Calculated properties

single ruthenium atom on the (110) face of silver
functional: r²SCAN+rVV10
distance to the nearest Ag atom (at the easiest hop's saddle): 2.63 Å
height above the clean surface's outermost atom (at the easiest hop's saddle): 1.04 Å
Bader charge (at the easiest hop's saddle): 0.11 e
magnitude of its Hirshfeld spin moment (at the easiest hop's saddle): 2.60 μB

single Co adatom on one layer of pseudomorphic Ag on Mo(110)
functional: r²SCAN+rVV10
remark: the clean slab's structure differs between functionals; the added element's arrangement is assumed
distance to the nearest Ag atom (at the easiest hop's saddle): 2.50 Å
height above the clean surface's outermost atom (at the easiest hop's saddle): 1.96 Å
Bader charge (at the easiest hop's saddle): 0.19 e
magnitude of its Hirshfeld spin moment (at the easiest hop's saddle): 2.19 μB